Simulation summary

α-cristobalite SiO2(101) surface with a coverage of 4.9 F/nm², etch step (*O)2SiF2 + Cl2(g) → (*O)SiClF2 + *OCl (Cl2 breaking the Si-O back bond; once the site has reacted with 1 HF), A_cell = 1.63 nm² by rev-vdW-DF2//r2SCAN+rVV10 (remark: not checked against measurements) => binding energy of the reactant to the surface (negative if bound) -0.23 eV, E(product) − E(separated reactants) 1.00 eV, reaction energy at the most favourable site found (product relative to separated reactants) 0.95 eV
Ge(100)-(2×1), with one Br on each dimer atom, etch step (*Ge)2(*GeBr)GeBr + H(g) → (*Ge)(*GeBr)GeHBr + *Ge• (H• breaking the Ge-Ge back bond), 1.28 nm² cell by rev-vdW-DF2//r2SCAN+rVV10 (remark: not checked against measurements) => binding energy of the reactant to the surface (negative if bound) -0.09 eV, E(product) − E(separated reactants) -1.10 eV